Computed values

rhombohedral LaPb$_{2}$TaO$_{6}$ [R3, no. 146], R3 atomic arrangement with 59% mixed pairs / DFT-PBE / hole mass (harmonic mean over directions) 1.413 m_e / energy relative to the R-3 order with 73% unlike pairs 18.05 meV/atom